formula & system & method & remark & change in standard Gibbs free energy at 25 °C [kJ mol⁻¹] \\
\hline
the aqueous conversion of [TaO(C6H4NO2)(OH)2(H2O)] (distorted octahedral, singlet, ligand bound by 1 carboxyl O and 1 ring N) to [Ta(C6H4NO2)(OH)4] (octahedral, singlet, ligand bound by 1 carboxyl O and 1 ring N) & balanced by liquid water; ligand, in any protonation state: picolinate & PBE0-D3(BJ)/SMD//B3LYP-D4 with no outer waters & not checked against measurements & -8.7 \\
the aqueous conversion of [Cu(C3H3O4)(H2O)2] (distorted T-shaped, singlet, ligand bound by 1 carboxyl O, protonated at carboxyl O) to [Cu(C3H3O4)(H2O)3] (tetrahedral, singlet, ligand bound by 1 carboxyl O, protonated at carboxyl O) & balanced by liquid water; ligand, in any protonation state: malonate & ωB97M-V/SMD//B3LYP-D4 with no outer waters & not checked against measurements & 11.5 \\
aqueous conversion of [Bi(C6H5N3)(OH)(H2O)6]²⁺ (distorted dodecahedral, singlet, ligand bound by 1 ring N, protonated at ring N) to [Bi(C6H4N3)(H2O)7]²⁺ (dodecahedral, singlet, ligand bound by 1 ring N) & balanced by liquid water; ligand, in any protonation state: benzotriazole & PBE0-D3(BJ)/SMD//B3LYP-D4 with no outer waters & not checked against measurements & 2.7 \\
the aqueous conversion of [Cu(C2F3O2)(H2O)5]⁺ (octahedral, doublet, ligand bound by 1 carboxyl O) to [Cu(C2F3O2)(H2O)4]⁺ (square pyramidal, doublet, ligand bound by 1 carboxyl O) & balanced by liquid water; ligand, in any protonation state: trifluoroacetate & LC-ωPBE-D3(BJ)/SMD//B3LYP-D4 with no outer waters & not checked against measurements & -4.5 \\
aqueous conversion of [WF5(OH)] (octahedral, singlet) to [WF5(OH)(H2O)] (pentagonal bipyramidal, singlet) & water gained or lost referenced to the liquid & LC-ωPBE-D3(BJ)/SMD//B3LYP-D4 with no outer waters & not checked against measurements & 32.6 \\
aqueous conversion of [SnCl2(OH)]⁻ (trigonal pyramidal, singlet) to [SnCl2(OH)(H2O)]⁻ (seesaw, singlet) & water gained or lost referenced to the liquid & r2SCAN-D4/SMD//B3LYP-D4 with no outer waters & not checked against measurements & 32.3 \\
aqueous conversion of [WO(OH)4(H2O)]⁻ (octahedral, doublet) to [WO(OH)4]⁻ (square pyramidal, doublet) & water gained or lost referenced to the liquid & ωB97M-V/SMD//B3LYP-D4 with 12 explicit outer waters and a learned potential's vibrations & not checked against measurements; unsure by about 10 kJ/mol & 5.0 \\
aqueous conversion of [Fe(OH)2(H2O)4] (octahedral, quintet) to [Fe(OH)2(H2O)2] (tetrahedral, quintet) & water gained or lost referenced to the liquid & ωB97M-V/SMD//B3LYP-D4 with 12 explicit outer waters and a learned potential's vibrations & not checked against measurements; unsure by about 10 kJ/mol & 22.0 \\
aqueous conversion of [V(NH3)(H2O)5]³⁺ (octahedral, triplet) to [V(NH3)(H2O)6]³⁺ (capped octahedral, triplet) & water gained or lost referenced to the liquid & r2SCAN-D4/SMD//B3LYP-D4 with no outer waters & not checked against measurements & 24.7 \\
aqueous conversion of [Ge(HPO4)(OH)3]⁻ (tetrahedral, singlet, ligand bound by 1 phosphoryl O, protonated at phosphoryl O) to [Ge(H2PO4)(OH)4(H2O)]⁻ (octahedral, singlet, ligand bound by 1 phosphoryl O, protonated at phosphoryl O ×2) & balanced by liquid water; ligand, in any protonation state: phosphate & PBE0-D3(BJ)/SMD//B3LYP-D4 with no outer waters & not checked against measurements & 36.0 \\
the aqueous conversion of [Ru(C3H6NO2)(H2O)4]²⁺ (octahedral, doublet, ligand bound by 1 amine N and 1 carboxyl O) to [Ru(C3H7NO2)(OH)(H2O)4]²⁺ (octahedral, doublet, ligand bound by 1 carboxyl O, protonated at amine N) & balanced by liquid water; ligand, in any protonation state: β-alaninate & r2SCAN-D4/SMD//B3LYP-D4 with no outer waters & not checked against measurements & 5.7 \\
the aqueous conversion of [Cu(H2P2O7)(H2O)5] (octahedral, doublet, ligand bound by 1 phosphoryl O, protonated at phosphoryl O ×2) to [Cu(H2P2O7)(H2O)3] (square pyramidal, doublet, ligand bound by 2 phosphoryl O, protonated at phosphoryl O ×2) & balanced by liquid water; ligand, in any protonation state: pyrophosphate & PBE0-D3(BJ)/SMD//B3LYP-D4 with no outer waters & not checked against measurements & -14.0 \\
conversion of singlet distorted octahedral [SnCl(OH)3(H2O)2] to singlet trigonal bipyramidal [SnCl(OH)3(H2O)] in aqueous solution & water gained or lost referenced to the liquid & ωB97M-V/SMD//B3LYP-D4 with no outer waters & not checked against measurements & 4.6 \\
the aqueous conversion of [MoO2Cl2(OH)(H2O)]⁻ (distorted octahedral, singlet) to [MoO2Cl2(OH)]⁻ (square pyramidal, singlet) & balanced by liquid water & LC-ωPBE-D3(BJ)/SMD//B3LYP-D4 with no outer waters & not checked against measurements & -1.5 \\
aqueous conversion of [Ti(C5H7O2)(OH)(H2O)3]²⁺ (octahedral, singlet, ligand bound by 2 carbonyl O) to [Ti(C5H7O2)(OH)(H2O)4]²⁺ (pentagonal bipyramidal, singlet, ligand bound by 2 carbonyl O) & balanced by liquid water; ligand, in any protonation state: acetylacetonate & r2SCAN-D4/SMD//B3LYP-D4 with no outer waters & not checked against measurements & 24.1 \\
the aqueous conversion of [ZrCl3(H2O)4]⁺ (pentagonal bipyramidal, singlet) to [ZrCl3(H2O)3]⁺ (octahedral, singlet) & balanced by liquid water & ωB97M-V/SMD//B3LYP-D4 with no outer waters & not checked against measurements & 7.0 \\
aqueous conversion of [Mn(OH)2(H2O)3] (distorted trigonal bipyramidal, sextet) to [Mn(OH)2(H2O)2] (tetrahedral, sextet) & water gained or lost referenced to the liquid & r2SCAN-D4/SMD//B3LYP-D4 with no outer waters & not checked against measurements & 3.2 \\
the aqueous conversion of [MoO(H2O)5]²⁺ (distorted octahedral, singlet) to [Mo(OH)2(H2O)4]²⁺ (octahedral, triplet) & balanced by liquid water & LC-ωPBE-D3(BJ)/SMD//B3LYP-D4 with no outer waters & not checked against measurements & 8.5 \\
aqueous conversion of [Cu(C3H3O4)(H2O)4]⁺ (square pyramidal, doublet, ligand bound by 1 carboxyl O, protonated at carboxyl O) to [Cu(C3H3O4)(H2O)5]⁺ (octahedral, doublet, ligand bound by 1 carboxyl O, protonated at carboxyl O) & balanced by liquid water; ligand, in any protonation state: malonate & LC-ωPBE-D3(BJ)/SMD//B3LYP-D4 with no outer waters & not checked against measurements & 10.0 \\
aqueous conversion of [Cu(C2H5O7P2)(OH)(H2O)2]²⁻ (square pyramidal, doublet, ligand bound by 2 phosphoryl O, protonated at alcohol O and phosphoryl O) to [Cu(C2H5O7P2)(OH)(H2O)]²⁻ (seesaw, doublet, ligand bound by 2 phosphoryl O, protonated at alcohol O and phosphoryl O) & balanced by liquid water; ligand, in any protonation state: 1-hydroxyethane-1,1-diphosphonate & ωB97M-V/SMD//B3LYP-D4 with no outer waters & not checked against measurements & 6.3 \\
aqueous conversion of [HfCl3(H2O)5]⁺ (dodecahedral, singlet) to [HfCl3(H2O)4]⁺ (pentagonal bipyramidal, singlet) & water gained or lost referenced to the liquid & LC-ωPBE-D3(BJ)/SMD//B3LYP-D4 with no outer waters & not checked against measurements & -20.7 \\
aqueous conversion of [Ru(C2H5O7P2)(OH)(H2O)3]⁻ (octahedral, doublet, ligand bound by 2 phosphoryl O, protonated at alcohol O and phosphoryl O) to [Ru(C2H4O7P2)(H2O)3]⁻ (octahedral, doublet, ligand bound by 1 alcohol O and 2 phosphoryl O, protonated at phosphoryl O) & balanced by liquid water; ligand, in any protonation state: 1-hydroxyethane-1,1-diphosphonate & LC-ωPBE-D3(BJ)/SMD//B3LYP-D4 with no outer waters & not checked against measurements & 6.0 \\
the aqueous conversion of [Ce(H2PO4)(OH)(H2O)6]²⁺ (dodecahedral, singlet, ligand bound by 1 phosphoryl O, protonated at phosphoryl O ×2) to [Ce(H2PO4)(OH)(H2O)7]²⁺ (tricapped trigonal prismatic, singlet, ligand bound by 1 phosphoryl O, protonated at phosphoryl O ×2) & balanced by liquid water; ligand, in any protonation state: phosphate & PBE0-D3(BJ)/SMD//B3LYP-D4 with no outer waters & not checked against measurements & 17.4 \\
aqueous conversion of [Ca(C6H5O7)(H2O)5]⁻ (square antiprismatic, singlet, ligand bound by 1 alcohol OH and 2 carboxyl O, protonated at coordinated alcohol O) to [Ca(C6H5O7)(H2O)4]⁻ (capped trigonal prismatic, singlet, ligand bound by 1 alcohol OH and 2 carboxyl O, protonated at coordinated alcohol O) & balanced by liquid water; ligand, in any protonation state: citrate & ωB97M-V/SMD//B3LYP-D4 with 12 explicit outer waters and a learned potential's vibrations & not checked against measurements; unsure by about 10 kJ/mol & 1.0 \\